First-principles data

formula & space group & functional & result \\
\hline
Cu$_{3}$La$_{3}$Si & C2/m, #12 & r²SCAN & N_5d(E$_{F}$) of La in states/(eV·La atom) 0.96; N_4f(E$_{F}$) of La in states/(eV·La atom) 0.091; N_3d(E$_{F}$) of Cu in states/(eV·Cu atom) 0.078; N_3p(E$_{F}$) of Si in states/(eV·Si atom) 0.34 \\
AgCuLa$_{2}$ & Pmn2$_{1}$, #31 & r²SCAN & N_5d(E$_{F}$) of La in states/(eV·La atom) 0.74; N_4f(E$_{F}$) of La in states/(eV·La atom) 0.076; N_3d(E$_{F}$) of Cu in states/(eV·Cu atom) 0.049; N_4d(E$_{F}$) of Ag in states/(eV·Ag atom) 0.032 \\
Mn$_{3}$Zr & R-3m, #166 & r²SCAN & N_4d(E$_{F}$) of Zr in states/(eV·Zr atom) 0.72; N_3d(E$_{F}$) of Mn in states/(eV·Mn atom) 0.48 \\
Ag$_{2}$AuSbTe$_{4}$ & P2/m, #10 & r2SCAN+rVV10 & N_4d(E$_{F}$) of Ag in states/(eV·Ag atom) 0.097; N_5d(E$_{F}$) of Au in states/(eV·Au atom) 0.17; N_5s(E$_{F}$) of Sb in states/(eV·Sb atom) 0.11; N_5p(E$_{F}$) of Sb in states/(eV·Sb atom) 0.11; N_5s(E$_{F}$) of Te in states/(eV·Te atom) 0.011; N_5p(E$_{F}$) of Te in states/(eV·Te atom) 0.48 \\
CdGe$_{2}$Nd$_{2}$ & P4/mbm, #127 & r²SCAN & N_5d(E$_{F}$) of Nd in states/(eV·Nd atom) 0.59; N_4d(E$_{F}$) of Cd in states/(eV·Cd atom) 0.011; N_4s(E$_{F}$) of Ge in states/(eV·Ge atom) 0.003; N_4p(E$_{F}$) of Ge in states/(eV·Ge atom) 0.17 \\
Y7Ga3N2 & Cmmm & r²SCAN & N_4d(E$_{F}$) of Y in states/(eV·Y atom) 0.49; N_4s(E$_{F}$) of Ga in states/(eV·Ga atom) 0.009; N_4p(E$_{F}$) of Ga in states/(eV·Ga atom) 0.16; N_2p(E$_{F}$) of N in states/(eV·N atom) 0.019 \\
TiV2Cr2 & Cmcm & r²SCAN & N_3d(E$_{F}$) of Ti in states/(eV·Ti atom) 0.63; N_3d(E$_{F}$) of V in states/(eV·V atom) 1.10; N_3d(E$_{F}$) of Cr in states/(eV·Cr atom) 0.69 \\
As$_{2}$CuSr$_{2}$ & C2/m, #12 & r2SCAN+rVV10 & N_4d(E$_{F}$) of Sr in states/(eV·Sr atom) 0.054; N_3d(E$_{F}$) of Cu in states/(eV·Cu atom) 0.004; N_4s(E$_{F}$) of As in states/(eV·As atom) 0.001; N_4p(E$_{F}$) of As in states/(eV·As atom) 0.019 \\
GaIn$_{2}$Pd$_{8}$ & Immm, #71 & r²SCAN & N_4d(E$_{F}$) of Pd in states/(eV·Pd atom) 0.20; N_5s(E$_{F}$) of In in states/(eV·In atom) 0.063; N_5p(E$_{F}$) of In in states/(eV·In atom) 0.32; N_4s(E$_{F}$) of Ga in states/(eV·Ga atom) 0.056; N_4p(E$_{F}$) of Ga in states/(eV·Ga atom) 0.33 \\
Ge$_{3}$SiTi$_{2}$ & Pmma, #51 & r²SCAN & N_3d(E$_{F}$) of Ti in states/(eV·Ti atom) 0.55; N_4s(E$_{F}$) of Ge in states/(eV·Ge atom) 0.006; N_4p(E$_{F}$) of Ge in states/(eV·Ge atom) 0.067; N_3p(E$_{F}$) of Si in states/(eV·Si atom) 0.083 \\
PtRhRu & Imm2, #44 & r²SCAN & N_4d(E$_{F}$) of Ru in states/(eV·Ru atom) 1.44; N_4d(E$_{F}$) of Rh in states/(eV·Rh atom) 0.94; N_5d(E$_{F}$) of Pt in states/(eV·Pt atom) 0.67 \\
B$_{2}$BaLaO$_{6}$ & R-3, #148 & r²SCAN & N_5d(E$_{F}$) of Ba in states/(eV·Ba atom) 0.082; N_5d(E$_{F}$) of La in states/(eV·La atom) 0.12; N_4f(E$_{F}$) of La in states/(eV·La atom) 0.084; N_2p(E$_{F}$) of B in states/(eV·B atom) 0.004; N_2p(E$_{F}$) of O in states/(eV·O atom) 0.99 \\